DFT results

When Nb<sub>5</sub>Ag [Cmmm] (-1.5% strain applied along the [100] axis) is calculated with DFT-r2SCAN, the volume is 17.8 Å³ per atom. We ran DFT-r2SCAN on ScCuSe<sub>2</sub> [P-42<sub>1</sub>m] and found that its volume is 20.2 Å³ per atom.